Q: What does PW6B95-D3(BJ)//ωB97X-D3(BJ) give for the product complex for the gas-phase ligand-exchange reaction W(CH₃)₂F₄ + Al(CH₃)₃ → W(CH₃)₃F₃ + Al(CH₃)₂F (in the singlet electronic state) (remark: not checked against measurements)?
A: The enthalpy at 298 K relative to the separated reactants is -173.6 kJ/mol.

Task: estimate the r²SCAN-D4//ωB97X-D3(BJ) result for the reactant complex of the gas-phase oxidative addition Rh(C2H4)(acac) + CH4 → RhH(C2H4)(acac)(CH3) (singlet; acac: acetylacetonate) (remark: not checked against measurements).
Answer: enthalpy at 298 K relative to the separated reactants -58.8 kJ/mol